Computed values

| compound | space group | functional | result |
|---|---|---|---|
| CsPTeO5 | P-1 | DFT-r2SCAN | electron density of states mass 3.5 m_e; effective density of conduction states at 300 K 1.6e+20 per cm³; distance to the next conduction band 0.44 eV; hole mass 3.1 m_e; hole density of states mass 5.3 m_e; effective density of valence states at 300 K 3e+20 per cm³ |
| C<sub>12</sub>H<sub>9</sub>NO<sub>3</sub> | P-1 | r²SCAN+rVV10 | energy above hull 474 meV/atom; cohesive energy 5.05 eV/atom; density 1.46 g/cm³ |
| Y<sub>2</sub>Rh<sub>3</sub>Ir<sub>2</sub>B<sub>4</sub> | Fmmm | DFT-r2SCAN | mean Bader basin volume (Y) 14.4 Å³; mean Bader basin volume (Rh) 16.7 Å³; mean Bader basin volume (Ir) 18.9 Å³; mean Bader basin volume (B) 8.3 Å³ |
| PbMnCl6 | C2/c | r²SCAN+U+rVV10 | calculated band gap 1.13 eV |
| Rb<sub>2</sub>MgZn<sub>3</sub>F<sub>12</sub> | R-3m | DFT-r2SCAN | resistivity times mean free path along worst axis 117 ×10⁻¹⁶ Ω m²; spin polarisation of current -100 % |
| YNiAl<sub>4</sub>Ge<sub>2</sub> | R-3m | DFT-r2SCAN | plasma frequency 3.47 eV; rms Fermi velocity 7.47 ×10⁵ m/s; resistivity times mean free path 32.0 ×10⁻¹⁶ Ω m²; lowest plasma frequency 2.62 eV; highest plasma frequency 3.83 eV; resistivity times mean free path along best axis 25.9 ×10⁻¹⁶ Ω m² |
| GdLu7O12 | I212121 | DFT-r2SCAN | elastic constant (C44) 79.1 GPa; elastic constant (C55) 80.6 GPa; elastic constant (C66) 81.1 GPa |
| TaNb<sub>4</sub>Sb<sub>4</sub> | I4/m | DFT-r2SCAN | volume 21.4 Å³ per atom |
| Hf<sub>2</sub>IrAl<sub>3</sub> | P6<sub>3</sub>/mmc | DFT-r2SCAN | nearest neighbours (Ir–Al) 2.59 Å; nearest neighbours (Hf–Al) 3.02 Å |
| MnInO3 | P63cm | DFT-r2SCAN | Curie Weiss temperature -351 K |
| La<sub>4</sub>IrTeSe<sub>2</sub> | P2/m | r²SCAN+rVV10 | colour CIELAB (L*) 59; colour CIELAB (a*) -4; colour CIELAB (b*) -9; colour CIELAB (C*) 10 |
| Co4AgAl5 | P4/mmm | DFT-r2SCAN | formation energy -0.43 eV per atom |
| Ba<sub>2</sub>IrCu | Amm2 | DFT-r2SCAN | mean interband ε2 from 800 to 2500 nm 26 |
| Cu<sub>2</sub>MnHfS<sub>4</sub> | I-42m | r²SCAN shifted to the HSE06 gap | calculated onset above band gap 0.15 eV; onset of direct absorption at 10 per μm 3.03 eV; direct absorption at 589 nm 0.00 per μm; efficiency of an ideal solar cell 0.5 μm thick by direct absorption 6.7 % |
| InGe<sub>2</sub>NbO<sub>8</sub> | I-4m2 | DFT-r2SCAN | bulk over shear modulus 2.58; longitudinal sound speed 7.48 km/s; transverse sound speed 3.78 km/s; mean sound speed 4.24 km/s; Debye temperature 561 K; minimum lattice thermal conductivity 1.7 W/(m K) |
| Sr2Bi4Ti5O18 | P1 | DFT-r2SCAN | nearest neighbours (Ti–O) 1.74 Å; nearest neighbours (Bi–O) 2.18 Å; nearest neighbours (Sr–O) 2.52 Å |
| CsNa<sub>2</sub>BSe<sub>3</sub> | Pmmn | DFT-r2SCAN | r2SCAN gap without the coupling 2.32 eV |
| C<sub>4</sub>H<sub>10</sub>CuN<sub>2</sub>O<sub>4</sub> | C2/m | r²SCAN+rVV10 | hole mass (at 11° from the normal to the bc plane) 13 m_e; hole mass (at 11° from c) 32 m_e; hole mass (along b) 36 m_e |
| Ca<sub>2</sub>NiRh<sub>4</sub>As<sub>3</sub> | P-4m2 | DFT-r2SCAN | mean Bader basin volume (Ca) 13.0 Å³; mean Bader basin volume (Ni) 13.5 Å³; mean Bader basin volume (Rh) 19.3 Å³; mean Bader basin volume (As) 18.5 Å³ |
| SrDyAl3O7 | Cmm2 | DFT-r2SCAN | mean electron effective mass 0.46 electron masses |
| Ta5V | Cmmm | DFT-r2SCAN | nearest neighbours (Ta–V) 2.78 Å; nearest neighbours (Ta–Ta) 2.82 Å |
| Nb<sub>2</sub>Pt<sub>9</sub>Ag | P4/mmm | DFT-r2SCAN | mean Bader charge (Nb) 1.75 e; mean Bader charge (Pt) -0.42 e; mean Bader charge (Ag) 0.27 e |
| monoclinic Cl6Te4U | C2/m | r²SCAN+rVV10 | states at the Fermi level 0.48 per eV per atom |
| EuSnF<sub>7</sub> | P2<sub>1</sub> | DFT-r2SCAN | hole mass (along b) 34 m_e |
| Sr3SnBr8 | C222 | DFT-HSE06 | calculated least direct gap 4.39 eV; calculated band gap with spin-orbit coupling 4.11 eV; calculated least direct gap with spin-orbit coupling 4.27 eV |
| CuCrO<sub>2</sub> | P6<sub>3</sub>/mmc | r²SCAN+U | mean spins with what they induce (Cr) 3 μB |
| K<sub>2</sub>Co<sub>2</sub>PaO<sub>6</sub> | P1 | r²SCAN+U shifted to the HSE06 gap | calculated onset above band gap 0.63 eV; onset of direct absorption at 10 per μm 3.36 eV; direct absorption at 589 nm 0.00 per μm; efficiency of an ideal solar cell 0.5 μm thick by direct absorption 4.1 % |
| CaIrSn<sub>2</sub> | Cmcm | DFT-r2SCAN | states at the Fermi level 0.34 per eV per atom |
| V<sub>2</sub>Ru<sub>5</sub>P | Pbam | DFT-r2SCAN | volume 13.0 Å³ per atom |
| Li<sub>3</sub>PtRh<sub>3</sub>O<sub>8</sub> | R-3m | DFT-r2SCAN | calculated band gap 1.79 eV |
| Na<sub>2</sub>Cu<sub>2</sub>Si<sub>4</sub>O<sub>11</sub> | P-1 | r²SCAN+U | field gradient Vzz (Na) -1.22 ×10²¹ V/m²; field gradient's asymmetry (Na) 0.93; quadrupole coupling size (Na) 3.06 MHz; highest NQR line (Na) 1.74 MHz; field gradient Vzz (Cu) -15.2 ×10²¹ V/m²; field gradient's asymmetry (Cu) 0.24 |
| Cs<sub>3</sub>WF<sub>7</sub> | P4/mbm | r²SCAN+U | site moments (W) 0.92 μB |